Calculated properties

[rev-vdW-DF2//r2SCAN+rVV10] H-Si(110) surface with each top Si atom singly terminated, etch step (*Si)(*SiH)2Si• + Cl2(g) → (*Si)(*SiH)2SiCl + Cl(g) (the dangling bond taking Cl from Cl2), cell area 1.25 nm² (remark: not checked against measurements; without the halogen atom's spin-orbit coupling): ΔE_ads prior to reaction (< 0 when bound) = -0.30 eV
[DFT (r2SCAN)] niobium(IV) carbide in Fm-3m, #225, Ir diffusion via vacancies, substitutional on the Nb site, paired with V_Nb (remark: not checked against measurements; activation energies built on it missed their lab check): 3D migration barrier = 4.34 eV, maximum saddle-point energy of the dopant-moving jumps, with the lowest dopant–vacancy pair as zero = 2.27 eV
[ωB97X-D3(BJ)] gas-phase ligand-exchange TS for AlH(CH₃)₂ + SiCl(CH₃)₃ → AlH(CH₃)Cl + Si(CH₃)₄, singlet-state reaction: d(Al–C) of the breaking bond = 2.03 Å, MBO of the breaking Al–C bond = 0.75, d(Si–Cl) of the breaking bond = 2.50 Å, MBO of the breaking Si–Cl bond = 0.48, interatomic distance R(Al-Cl) of the incipient bond = 2.26 Å, MBO of the forming Al–Cl bond = 0.67
[PBEsol on rescaled r2SCAN geometries] Nb in Im-3m, free-standing 1.17 nm thick (110) film, 5 atomic layers, with 6.4 F atoms/nm² adsorbed in an ordered layer on the top face, 300 K, current along [1-1-1] (remark: not checked against measurements): ballistic electrical conductance per unit width with a rigid -0.2 eV shift of the Fermi level = 18.6 G₀/nm, ballistic electrical conductance per unit width with a rigid -0.1 eV shift of the Fermi level = 18.0 G₀/nm, ballistic electrical conductance per unit width with a rigid +0.1 eV shift of the Fermi level = 15.8 G₀/nm, ballistic electrical conductance per unit width with a rigid +0.2 eV shift of the Fermi level = 15.2 G₀/nm
[hybrid DFT (HSE06)] As vacancy near the interface of pseudomorphic Al₀.₂₅Ga₀.₇₅As on GaAs(001), 9.2 Å deep in GaAs, measured from interface 1, 4-fold coordinated by Ga (remark: one site in one model): net spin magnetic moment in charge state 0 = 1 Bohr magnetons, nearest Ga–Ga spacing across the vacancy for q = 0 = 2.90 Å, largest atomic Hirshfeld spin population, on Ga, charge state 0 = 0.30 Bohr magnetons
[PBE0-D3(BJ)//ωB97X-D3(BJ)] vapor-phase conversion of Pt(CH₃)₂(CO)₂ into PtH(CH₃)₃(CO)₂ via CH₄ oxidative addition (remark: the same calculation in ωB97M-V missed its lab check on activation energies): enthalpic barrier at 298 K from infinitely separated reactants along the singlet reaction path = 225.3 kJ/mol
[r2SCAN on r2SCAN+rVV10 geometries] bare TiN(100), C atom (bonded to 2 H, O and C; one of 4 alike) of intact adsorbed Si(OEt)4, coverage 0.86 per nm² (remark: the hole is probably overscreened in this small cell): Bader charge on core-ionised C, counting the hole's positive charge = -0.57 e, number of electrons gained by the adsorbate on core-hole formation from Bader analysis, which overestimates the charge transfer = 0.53
[DFT (r2SCAN)] In-Ga-Zn oxide (amorphous, 1:4:1 metal atomic ratio), O atom (neighbours Ga at 1.97 Å (which has 4 O), Zn at 2.00 Å (5 O), Ga at 2.04 Å (5 O), In at 2.16 Å (6 O); H at 2.25 Å; 2.25 Å from the defect) at interstitial H (charge -1; as H on metal; nearest metals Ga at 1.6 Å, Ga at 1.8 Å, Zn at 2.8 Å, Ga at 3.1 Å and In at 3.2 Å) (remark: not checked against measurements; a learned potential made the glass; usually not the lowest form at this charge; without the cell's charged background, about 0.2 eV higher per unit of positive charge; with the core hole its sign may differ): initial-state oxygen 1s core-electron binding energy minus its mean value in the film without defects = -0.24 eV, initial-state O 1s core-level binding energy shift relative to the same atom in the defect-free structure = -0.71 eV
[HSE06 on r2SCAN geometries] In-Ga-Zn oxide (amorphous, 3:1:1 metal atomic ratio), In atom (bonded to 6 O; 3.52 Å from the defect) at an O vacancy holding one H (charge -1; as H on metal; the missing O was bonded to 2 In and 2 Zn; nearest metals Zn at 1.7 Å, In at 2.2 Å, Zn at 2.3 Å, In at 2.6 Å and Zn at 3.7 Å) (remark: such values missed their lab check, which had only other elements; a learned potential made the glass; it may ionize in a larger cell; metals trap two of the electrons, and in HSE06 such forms are almost never as stable as charge +1; the sign means little, as η is near 1): nuclear quadrupole interaction constant C_Q(¹¹⁵In) = 189 MHz
[r2SCAN+rVV10] ZnO (wurtzite), Al content 4.17% of cation sites, compensating cation vacancies 2.08% of cation sites, no applied stress, one SQS realization with cell contents Zn₄₅Al₂O₄₈ (remark: this method missed its lab check): ε∞ (E ⊥ c) = 4.22, ε_∞ parallel to c = 4.28
[PBEsol ΔSCF on r2SCAN+rVV10 geometries] α-cristobalite SiO₂(101) surface with 4.9 single silanol groups per nm², Sb atom (in HIOSb; bonded to O and I, and to O of the surface) of the adsorbed product of the step O-SbI2* + H2O → O-SbI(OH)* + HI (earlier: SbI3 binds at O-H and loses I as HI), adsorbate coverage of 0.61 per nm² (remark: not checked against measurements; the product may have lower forms; less sure, as electrons probably drifted into a level that the hole pulls down): shift in Sb 3d5/2 core ionisation energy relative to antimony attached to 3 I in SbI₃ gas = 0.19 eV
[r2SCAN+rVV10] BaTiO₃ (perovskite, 8 f.u. cell, 2 Pb in place of Ba), single SQS, zero stress, space group Cm, pseudocubic a ≤ b ≤ c (remark: not checked against measurements; the cell is polar, so this may be a frozen ferroelectric's response; includes local shifts around the defects): ionic contribution to the polarization based on formal charges = 28.9 μC cm⁻²
[r2SCAN+rVV10] surface-hydroxylated m-HfO₂(001) (7.6 OH_br/nm²), N atom (bonded to 3 H, and to Hf of the surface; donating an H bond to O) of intact adsorbed NH3, adsorbate coverage of 0.95 per nm²: shortest N–H bond length = 1.01 Å, max. N-H bond distance = 1.02 Å, N–Hf bond length to the surface = 2.37 Å, d(H···O) of the donated H-bond = 2.23 Å, height h above the top non-H atom of the adsorbate-free slab = 1.0 Å
[HSE06-D3(BJ)//r2SCAN+rVV10 with a CCSD(T) cluster correction] Si₀.₅Ge₀.₅(100)-(2×1) with one Cl per dimer atom, etch step H(g) → H (on its neighbour Si), with the surface's Si-Si parted (the first reaction of H• near the Si-Si back bond of (*GeCl)(*Si)2SiCl), near the site: one Si atom starts bonded to Si at 2.36, Si at 2.36, Si at 2.39, Ge at 2.41 Å, 1.22 nm² cell (remark: not checked against measurements; one random arrangement of the alloy): ΔE_ads before reaction (negative if bound) = -0.02 eV, product energy with respect to the separated reactants = -0.90 eV
[r2SCAN+rVV10 on r2SCAN geometries] NbP in I41md, cleavage on the (001) plane, NbAs-type structure, cut between atomic planes 1.91 Å apart, with Nb outermost on one side and P on the other (remark: not checked against measurements; r2SCAN probably overstates the clean faces' magnetism; the clean faces are a reconstruction, which may need heat to form): relaxed work of separation W_sep in the 1×1 surface cell (both surfaces combined) = 3.82 J/m2
[hybrid DFT (HSE06)] monoclinic ZrO2 in P21/c, Pt on Zr's site, charge -1, spin 1/2, about C1 symmetry, nucleus: O with 2 Zr at 1.99 to 2.07 Å and 1 Pt at 2.28 Å, 2.28 Å from the atom with the most spin (remark: this charge is never the stable one): site-projected net spin of p character (PAW sphere) = 0.096 electrons
[B3LYP-D4/C-PCM] fifth transition state in the aqueous cleavage of the Si-H bond of SiH2(NH2)-H (a cluster model of hydrogen-rich nitride or polysilazane) by OH⁻, 3 further explicit waters, etchant at 1 mol/L, associative path; at this point: Si-N breaks and 2 H transfers: Si–H(leaving group) distance = 4.825 Å, imaginary frequency magnitude = 1319 cm^-1
[PBEsol on HSE06 geometries] wurtzite gallium mononitride, As substitutional on N paired with a P substitutional on N (As_N–P_N), charge +1, spin 1/2, about C1 symmetry, nucleus: Ga with 3 N at 1.92 to 1.93 Å and 1 As at 2.29 Å, 2.29 Å from the atom with the most spin, the higher in isotropic coupling's size of 2 such (remark: the isotropic part lacks core polarization): isotropic hf interaction constant a of ⁶⁹Ga = -23.5 MHz, b(⁶⁹Ga) (axial hf term, A∥ = a + 2b) = -1.13 MHz
[r2SCAN+rVV10//rev-vdW-DF2] Ir(CH3NC(CH3)NCH2)(CO)2 adsorbed on Ir(111) precovered with 6.2 CN per nm², supercell area of 1.61 nm² (remark: the same calculation in rev-vdW-DF2 missed its lab check on clean surfaces; the layer rearranges into a higher form than its reference, and a lower one may exist; the search may have missed a lower arrangement of the layer): ΔE_f (vs. Ir(s), CH₄(g), NH₃(g), H₂O(g), H₂(g)) = 7.64 eV
[optB88-vdW//rev-vdW-DF2] SiH₃CH₃_ad → CH₃_ad + SiH₃_ad on Br-precovered TaSi₂(10-12) (Si-term., 7.9 Br_ad/nm²), supercell area of 1.53 nm² (remark: the same calculation in rev-vdW-DF2 missed its lab check on clean surfaces' barriers; the layer has a lower arrangement that the search missed; the surface itself rearranges; the layer rearranges into a higher form than its reference, and a lower one may exist; may include a further rebuilding of the surface; the clean surface's value is doubtful): ΔE_a,app (covered − clean), with gas-phase reference states = 3.22 eV
[r2SCAN on r2SCAN+rVV10 geometries] freestanding HfO₂ membrane with (001) faces and 6 cation layers, derived from the monoclinic P21/c polymorph, 2×1 cell, bare, 1 La on Hf sites and 1 F on O sites per 53 Å² cell, dopants in the outermost cation layer (remark: not checked against measurements): La incorporation energy from hexagonal La₂O₃ and HF with monoclinic HfO₂ and H₂O formed = -2.927 eV per La, vacuum-level step change ΔΔE_vac (doped minus undoped, dopant side minus opposite side) = -1.04 eV
[hybrid DFT (HSE06)] near-interface V_O plus H for Al₂O₃ on As-terminated In₀.₅Ga₀.₅As(001), depth 5.2 Å into a-Al₂O₃ above interface 1, the upper In₀.₅Ga₀.₅As(001) face with As termination (remark: one site in one model): net spin magnetic moment in charge state +1 = 0.00 Bohr magnetons, H–Al bond length, the shortest bond of the H atom, in charge state +1 = 1.698 Å, Q(H) from IAO analysis, charge state +1 = -0.26 e
[LAK with a full core hole on r2SCAN geometries] In-Ga-Zn oxide (amorphous, 1:3:2 metal atomic ratio), O atom (neighbours Ga at 1.84 Å (which has 4 O), Zn at 1.93 Å (4 O), In at 2.15 Å (5 O)), sample 6, generated by quenching, no defect introduced, smeared by 1 eV, energy axis anchored to the peak position measured for ZnO (remark: not checked against measurements; a learned potential made the glass): maximum cross-section σ_max of the 1st of 3 O K-edge absorption peaks = 1.00 Mb, σ_abs at O K-edge peak 2 of 3 = 0.58 Mb, σ_abs at the 3rd of 3 O K-edge peaks = 0.38 Mb
[optB88-vdW on rev-vdW-DF2 geometries] unfunctionalized RuAl(110), ordered monolayer of the carboxylic acid C12H22O2 (R-COOH → RCOO* + ½ H2, R = undec-10-enyl) (remark: not checked against measurements; r2SCAN+rVV10's magnetism here may be an artefact; a small difference, which magnifies errors): reaction energy ΔE_r per molecule inserted into the monolayer (from 3.19 to 3.99 molecules/nm², negative if downhill) = -3.3 eV, reaction energy ΔE_r per molecule inserted into the monolayer (from 3.99 to 5.32 molecules/nm², negative if downhill) = -2.9 eV
[RPBE] iridium monosilicide in Pnma, #62, MnP-type, b < a < c, (101)[010] shear, all other stress components relaxed (remark: past the first instability in r2SCAN): Cauchy shear stress at 24.5% shear strain = 4.85 GPa
[TASK] HfO₂/GaAs(110) interface with a nearby arsenic vacancy, site 7.1 Å inside GaAs from interface 1, where the upper (110) face of GaAs meets HfO₂, with 4 Ga nearest neighbours (remark: one site in one model; the defect moves or rebonds away from this site; the same calculation in HSE06 missed its lab check): thermodynamic charge transition level ε(-1/-3) referenced to the GaAs valence band maximum = 0.84 eV
[hybrid DFT (HSE06)] N-vacancy–2F complex near the interface of a SiO₂ overlayer on GaN(1-100), 0.5 angstroms inside the GaN from interface 1 (remark: one site in one model; the defect moves or rebonds away from this site; includes a wider rearrangement of the stack; not checked against measurements): binding energy relative to 2 free F atoms (positive if bound), Fermi level at the VBM of GaN = 6.27 eV, E_b relative to 2 isolated F atoms (E_b > 0 if bound), E_F at midgap of GaN = 9.48 eV
[DFT (r2SCAN)] Ru in P63/mmc, ordered alloy with Cu on 1 of 16 Ru sites, neutral Ru15Cu cell of symmetry P-6m2, in tension along [0001], other stresses relaxed (remark: not checked against measurements; run without spin, though a magnetic state lies lower at the highest stress; earlier instabilities weren't tested; the pure host has one before its peak): ideal tensile strength (first maximum of the true stress) = 33.0 GPa, critical engineering strain ε_c at peak tensile stress = 12.5 %, ideal tensile strength change (σ_alloy − σ_host)/σ_host = -27.3 %
[TASK] an N vacancy near the interface of SiO2 on the polar faces of Al0.25Ga0.75N, 3.2 Å into the Al0.25Ga0.75N from interface 2, the N face, (000-1), of Al0.25Ga0.75N against SiO2, at a site bonded to 2 Al + 2 Ga (remark: one site in one model; shallow levels aren't counted; includes a wider rearrangement of the stack): q(E_F = E_VBM), Al₀.₂₅Ga₀.₇₅N = 3 e, q (E_F at Al₀.₂₅Ga₀.₇₅N CBM) = -1 e
[ωB97M-V/SMD//B3LYP-D4] aqueous oxidation of the Si-Si bond of Si(OH)3-SiH2PH2 (a cluster model of phosphorus-doped silicon) by H2O2, 3 additional explicit water molecules, 1 M etchant, stepwise oxidation (remark: this method missed its lab check): electronic energy of the product complex relative to the isolated reactants = -599.1 kJ/mol
[PBE0-D3(BJ)//ωB97X-D3(BJ)] gas-phase ligand exchange Ta((CH3)3CN)(N(CH3)2)3 + SiH2Cl2 → TaH((CH3)3CN)(N(CH3)2)2 + SiHCl2N(CH3)2 (remark: not checked against measurements): reaction enthalpy ΔH_r (298 K) = 14.9 kJ/mol
[r2SCAN with a full core hole] indium gallium oxide (amorphous, 1 In per 2 Ga), mean spectrum of 8 random O atoms, sample 6, generated by quenching, no defect introduced, smeared by 1 eV, energy axis anchored to the peak position measured for ZnO (remark: such values missed their lab check; a learned potential made the glass): oxygen K-edge photoabsorption onset (defined by σ reaching 0.25 Mb) = 532.42 eV, centre of gravity of the oxygen K-edge X-ray absorption spectrum over 528–548 eV = 538.78 eV, photon energy of the 1st of 2 absorption maxima at the oxygen K edge = 534.4 eV, energy of the 2nd of 2 maxima in the oxygen K-edge X-ray absorption spectrum = 537.9 eV